DFT (PBEsol) predicts that monoclinic As1 Cd2 Cu3 O6 in C2/m, monoclinic (remark: without LO-TO splitting) has a highest Γ-point phonon frequency of 688 cm^-1.
SevenNet-l3i5 (machine-learned potential) gives monoclinic Co1 Fe1 Mn1 Ni1 in P2/m, monoclinic (remark: not the ground state; without LO-TO splitting) a highest Γ-point phonon frequency of 309 cm^-1.
MACE-MPA-0 (machine-learned potential) gives Ni7Pd2 in P-62m (remark: without LO-TO splitting) a highest Γ-point phonon frequency of 273 cm^-1.
DFT (PBEsol) gives monoclinic B6 Cr1 Ta4 V1 in P2/m, monoclinic (remark: without LO-TO splitting) a highest Γ-point phonon frequency of 701 cm^-1.
DFT (PBEsol) gives Cs2AuCuTe2 in C2/m (remark: without LO-TO splitting) a highest Γ-point phonon frequency of 271 cm^-1.
DFT (PBEsol) predicts that tetragonal Ge4 W3 in I4/mmm, tetragonal (remark: without LO-TO splitting) has a highest Γ-point phonon frequency of 265 cm^-1.
DFT (PBEsol) gives tetragonal B1 Cu2 Rh4 Sc2 in I4/mmm, tetragonal (remark: without LO-TO splitting) a highest Γ-point phonon frequency of 623 cm^-1.
DFT (PBEsol) predicts that rhombohedral ordered In<sub>0.4</sub>Al<sub>0.6</sub>P in R3m, rhombohedral (remark: without LO-TO splitting) has a highest Γ-point phonon frequency of 450 cm^-1.